Calculated properties

r²SCAN gives an oxygen divacancy (V(O)–V(O)) in HfZrO4 (space group #7) (O site with Hf×2, Zr×1 at ⟨d⟩ = 2.11 Å plus O site with Hf×2, Zr×2 at ⟨d⟩ = 2.19 Å, spin moment 0 μB at q = -2, 1 μB at q = -3) (remark: one charge is never the lowest (negative U); one charge would lose its carrier to a band; such values missed their lab check) an E_rel (q = -2, from the q = -3 geometry) of 0.81 eV, a Huang–Rhys factor in charge state -2, starting from the geometry of charge state -3 of 23, an accepting-mode phonon energy ħΩ for charge state -2, along the -2/-3 configuration coordinate of 27 meV and an accepting-mode phonon energy ħΩ for charge state -3, along the -2/-3 configuration coordinate of 26 meV.

r²SCAN predicts that a Ta–N defect pair (Ta(Hf)–N(O)) in monoclinic HfO2 (space group #14) (O site in a shell of 4 Hf, mean radius 2.20 Å, charge states -1 and -2 with net moments of 1 μB and 2 μB respectively) (remark: the pair isn't bound at some charges; one charge would lose its carrier to a band; such values missed their lab check) has an E_rel (q = -1, from the q = -2 geometry) of 0.67 eV, a Huang–Rhys factor in charge state -1, starting from the geometry of charge state -2 of 12, an accepting-mode phonon energy ħΩ for charge state -1, along the -1/-2 configuration coordinate of 42 meV and an accepting-mode phonon energy ħΩ for charge state -2, along the -1/-2 configuration coordinate of 38 meV.

DD-r2SCAN predicts that a F–Bi defect pair (F(i)–Bi(Si)) in diamond cubic Si (net spin moment: 0 μB for charge +2, 1 μB for charge +1) (remark: one charge is never the lowest (negative U); the pair isn't bound at some charges; from an extrapolated curve; such values missed their lab check) has an E_rel (q = +1, from the q = +2 geometry) of 0.09 eV and a Huang–Rhys factor in charge state +1, starting from the geometry of charge state +2 of 6.3.

DD-r2SCAN predicts that Ag on Al's site in wurtzite AlN (space group P63mc) (net spin 1 μB at charge -1 and 0 μB at charge -2) (remark: such values missed their lab check) has an E_rel (q = -1, from the q = -2 geometry) of 0.66 eV, a Huang–Rhys factor in charge state -1, starting from the geometry of charge state -2 of 14, an accepting-mode phonon energy ħΩ for charge state -1, along the -1/-2 configuration coordinate of 37 meV, an E_rel (q = -2, from the q = -1 geometry) of 0.70 eV, a Huang–Rhys factor in charge state -2, starting from the geometry of charge state -1 of 16 and an accepting-mode phonon energy ħΩ for charge state -2, along the -1/-2 configuration coordinate of 34 meV.